{"compound": "TiFeN", "space_group": "P4/nmm", "system": "spins up-down-up-down", "method": "AM05", "electronic DOS in a window of about ±0.4 eV centered on the Fermi energy [states/eV per atom]": 0.992, "highest spin moment of any atom [μB]": 1.225, "energy relative to the FM-initialized state [meV per Fe atom]": 229.1}
{"compound": "monoclinic AuSn2Sb3", "space_group": "Cm", "method": "hybrid DFT (HSE06)", "electronic DOS in a window of about ±0.4 eV centered on the Fermi energy [states/eV per atom]": 0.191}
{"compound": "monoclinic FeCo4Ni8", "space_group": "C2/m", "system": "pressure: 6 GPa", "method": "BEEF-vdW", "electronic DOS in a window of about ±0.4 eV centered on the Fermi energy [states/eV per atom]": 1.077, "spin polarization around the Fermi energy [%]": -66.39, "highest spin moment of any atom [μB]": 2.617}
{"compound": "tetragonal Ta2MnPt9", "space_group": "P4/mmm", "system": "lattice parameters set to Zr2MnPt9 values", "method": "BEEF-vdW", "electronic DOS in a window of about ±0.4 eV centered on the Fermi energy [states/eV per atom]": 0.456, "spin polarization around the Fermi energy [%]": -1.85, "highest spin moment of any atom [μB]": 4.194}